Computed values

Within PET-OMat-S (machine-learned potential), γ-GeTe in Pnma (remark: doubtful: it includes the strain energy of another functional's geometry) is found to have a heat of formation of -0.08 eV atom⁻¹. Experiment gives GeTe (R3m) a formation enthalpy of -7.8 kcal/mol (298 K). Within r2SCAN meta-GGA, GaCdInO4 in R3m is found to have a heat of formation of -1.72 eV atom⁻¹. Within DFT (PBEsol), SiSn in Pm-3m (remark: doubtful: it includes the strain energy of another functional's geometry) is found to have a heat of formation of 0.40 eV atom⁻¹. ordered YSc0.5Al0.5N2 in R3m was studied in DFT (PBE) (remark: doubtful: it includes the strain energy of another functional's geometry), where its heat of formation equals -1.73 eV atom⁻¹. Within DFT (PBE), LiNbCl3 in P63/mmc is found to have a heat of formation of -1.14 eV atom⁻¹. Within PET-MAD-S 1.6 (machine-learned potential), Hg4ZnSe5 in R3m is found to have a heat of formation of -0.36 eV atom⁻¹. Within DFT-LDA, RuCu in C2/m (remark: doubtful: it includes the strain energy of another functional's geometry) is found to have a heat of formation of 0.27 eV atom⁻¹. spinel zinc gallate in Fd-3m was studied in revPBE (remark: doubtful: it includes the strain energy of another functional's geometry), where its heat of formation equals -1.60 eV atom⁻¹. MAX-phase niobium gallium carbide was studied in PET-OMat-S (machine-learned potential), where its heat of formation equals -0.55 eV atom⁻¹. Within r2SCAN meta-GGA, Al2B2SbP3 in Fmm2 (remark: doubtful: it includes the strain energy of another functional's geometry) is found to have a heat of formation of -0.14 eV atom⁻¹. Within DFT (PBE), Tm2Ni3Si5 in Ibam is found to have a heat of formation of -0.78 eV atom⁻¹. Within SevenNet-0 (machine-learned potential), ordered W0.25Mo0.75C in Pmm2 is found to have a heat of formation of -0.09 eV atom⁻¹.